rev-vdW-DF2//r2SCAN+rVV10 gives BuNH2 adsorbed on Si0.5Ge0.5(100)-(2×1), with one H on each dimer atom (coverage 0.82 × 10¹⁴ cm⁻², molecular state) (remark: not checked against measurements; one random arrangement of the alloy) an energy of adsorption, negative when adsorption is favorable of -0.39 eV.

r2SCAN+rVV10 gives aniline adsorbed on amorphous Si2N2O with 1.7 NH2, 3.4 OH and 3.4 NH per nm² (coverage 0.85 × 10¹⁴ cm⁻², molecular state) (remark: not checked against measurements; one small patch, and a learned potential made the glass; the surface is metastable, as it has a lower form) an energy of adsorption, negative when adsorption is favorable of -0.83 eV.

RPBE//rev-vdW-DF2 gives NO adsorbate on NiSi2(111), Si-terminated (remark: the same calculation in rev-vdW-DF2 missed its lab check; the surface itself rearranges) an Ead (negative = bound) of -0.96 eV and a formation energy referenced to gas-phase NH3, H2O and H2 of 3.14 eV.

r2SCAN+rVV10 gives SiMe3(NMe2) adsorbed on Si(111), with one H on each top Si atom (coverage 0.87 × 10¹⁴ cm⁻², molecular state) (remark: not checked against measurements) an energy of adsorption, negative when adsorption is favorable of -0.38 eV.

rev-vdW-DF2 gives WOI adsorbed on Si-terminated t-WSi2(112) (remark: this method missed its lab check) an Ead (negative = bound) of -6.29 eV and a formation energy referenced to solid W and gas-phase HI, H2O and H2 of -2.19 eV.

RPBE-D3//r2SCAN+rVV10 gives adsorbed Cl atom on the bare (10-10) surface of AlN (coverage of 1.08 nm⁻²) (remark: not checked against measurements) an energy of adsorption, negative when adsorption is favorable of -2.98 eV and an adsorption energy relative to ½ Cl2 of -1.69 eV.

r2SCAN+rVV10 predicts that HCl adsorbate on the clean (111) surface of copper (coverage 1.14 × 10¹⁴ cm⁻², molecular state) (remark: this method missed its lab check) has an energy of adsorption, negative when adsorption is favorable of -0.25 eV.

ωB97M-V//r2SCAN+rVV10 gives WF6 adsorbed on monolayer MoS2 (freestanding) (coverage 0.72 × 10¹⁴ cm⁻², molecular state) (remark: not checked against measurements) an energy of adsorption, negative when adsorption is favorable of -0.31 eV.